First-principles data

crystal & symmetry & system & method & result & lab value \\
\hline
triclinic BaCu$_4$N$_2$ & P$\bar{1}$, triclinic & - & r2SCAN & E$_f$ -0.23 eV per atom & - \\
tetragonal MgBeS$_2$ & P4$_1$2$_1$2, tetragonal & - & r²SCAN+rVV10 & E$_f$ -1.36 eV per atom & - \\
tetragonal Co$_4$Pt(100) surface & I4/m, tetragonal & - & r2SCAN & surface energy per unit area 2.29 J/m² & - \\
rhombohedral CuAl$_3$O$_6$ & R$\bar{3}$, rhombohedral & - & r2SCAN & calculated energy band gap 0.78 eV & - \\
PdGa2Se4 & P42/mnm & - & r²SCAN+rVV10 & theoretical density 5.76 g/cm³; energy above the convex hull of competing phases 28 meV/atom; E$_{coh}$ per atom 3.62 eV per atom & - \\
tetragonal VCu$_2$Zn & P4/mmm, tetragonal & - & r2SCAN & largest site-resolved magnetic moment 1.43 μB; μ$_{0M}$ 0.00 T; Fermi-level spin polarization magnitude 0.00 %; energetic preference for ferromagnetism over the lowest-lying alternative ordering -124 meV per magnetic atom & - \\
orthorhombic ZnO (zinc(II) oxide) & Cmcm, orthorhombic & - & HSE06 & calculated minimum direct energy gap 2.83 eV & ZnO (wurtzite, P63mc): band gap = 3.37 eV \\
hexagonal TaCrMnC$_2$P & P6$_3$mc, hexagonal & - & r2SCAN & volume per atom 11.1 Å^3/atom & - \\
monoclinic SrMgHf$_2$O$_6$ & P2$_1$/m, monoclinic & NSP calculation & r²SCAN+U & E$_f$ -3.59 eV per atom & - \\
orthorhombic CuC$_8$ & Pmmm, orthorhombic & - & r²SCAN+rVV10 & net magnetic moment μ 0.00 μ_B/atom & - \\
triclinic Mn$_2$IrPd$_3$Zn$_3$ & P$\bar{1}$, triclinic & - & r2SCAN & B$_0$ 157 GPa & - \\
Ta5AuC4 & P63/mmc & - & r2SCAN & shear modulus 126.1 GPa; Young's modulus 329 GPa & - \\
tetragonal Tb$_2$FeNiC$_2$ & P4$_2$/mnm, tetragonal & - & r2SCAN & volume per atom 15.5 Å^3/atom & - \\
TiMoBe4 & P63/mmc & - & PBEsol & shear modulus 126 GPa; Young's modulus 301 GPa & - \\
tetragonal Cu$_3$As$_2$ & P$\bar{4}$2$_1$m, tetragonal & - & r²SCAN+rVV10 & net magnetic moment μ 0.00 μ_B/atom & - \\
orthorhombic SiTe$_3$ & Pna2$_1$, orthorhombic & - & r²SCAN+rVV10 & E$_f$ -0.05 eV per atom & - \\